DD-PBE0 on HSE06 geometries gives the Zn<sub>Al</sub>–Cl<sub>O</sub> center in alpha-Al<sub>2</sub>O<sub>3</sub> (charge +1, spin 1/2, about C1 symmetry, nucleus: Cl with 3 Al at 2.14 to 2.25 Å and 1 Zn at 2.41 Å, part of the defect, 2.7 Å from the atom with the most spin) a net spin on the atom (in its Voronoi cell) of 0.007 electrons.

DD-PBE0 on HSE06 geometries gives the Zn<sub>Ga</sub>–Si<sub>As</sub> center in ZB GaAs (charge -1, spin 1/2, about C3v symmetry, nucleus: Si with 3 Ga at 2.38 Å and 1 Zn at 2.55 Å, part of the defect and with the most spin) a net spin on the atom (in its Voronoi cell) of 0.323 electrons.

DD-PBE0 on HSE06 geometries predicts that the Ta<sub>Hf</sub>–Ga<sub>Hf</sub> center in ZrHfO<sub>4</sub> (Pc) (polar orthorhombic phase, Hf and Zr in alternate (001) planes, charge -1, spin 1/2, about C1 symmetry, nucleus: Zr with 7 O at 2.08 to 2.29 Å, 3.39 Å from the atom with the most spin) has a net spin on the atom (in its Voronoi cell) of 0.012 electrons.

r2SCAN on HSE06 geometries predicts that the Se<sub>Si</sub>–N<sub>Si</sub> center in Si-I (charge 0, spin 1/2, about C3v symmetry, nucleus: Si with 1 N at 1.83 Å and 3 Si at 2.36 to 2.43 Å, 4.62 Å from the atom with the most spin, mean of 3 alike) (remark: the cell is far too small for this state; sensitive to the k-mesh) has a net spin on the atom (in its Voronoi cell) of 0.021 electrons.

DD-PBE0 on HSE06 geometries gives the N<sub>O</sub>–La<sub>Hf</sub> center in m-HfO<sub>2</sub> (charge -1, spin 1/2, on the O site with 4 Hf at a mean 2.20 Å, about C1 symmetry, nucleus: Hf with 6 O at 2.05 to 2.24 Å and 1 N at 2.24 Å, 2.24 Å from the atom with the most spin) (remark: this charge is never the stable one) a net spin on the atom (in its Voronoi cell) of -0.004 electrons.

DD-PBE0 on HSE06 geometries predicts that vanadium replacing Zr in baddeleyite (ZrO<sub>2</sub>) (charge -2, spin 3/2, about C1 symmetry, nucleus: V with 6 O at 2.05 to 2.30 Å, part of the defect and with the most spin) has a net spin on the atom (in its Voronoi cell) of 2.671 electrons.

r2SCAN on HSE06 geometries gives the Sc<sub>Si</sub>–Cl<sub>C</sub> center in 4H-SiC (P6<sub>3</sub>mc) (4H polytype, charge +1, spin 1/2, on the quasi-cubic site of C and the quasi-cubic site of Si, about Cs symmetry, nucleus: Si with 4 C at 1.87 to 1.90 Å, 3.15 Å from the atom with the most spin, mean of 2 alike) a net spin on the atom (in its Voronoi cell) of 0.018 electrons.

HSE06 predicts that the point defect Au<sub>Ge</sub> in diamond-cubic Ge (at the measured lattice, charge 0, spin 1/2, about Cs symmetry, nucleus: Ge with 4 Ge at 2.44 to 2.45 Å, 2.44 Å from the atom with the most spin, mean of 2 alike) (remark: sensitive to the k-mesh) has a net spin on the atom (in its Voronoi cell) of 0.041 electrons, a net s spin on the atom (in its PAW sphere) of 0.002 electrons, a net p spin on the atom (in its PAW sphere) of 0.019 electrons and a net d spin on the atom (in its PAW sphere) of 0.003 electrons.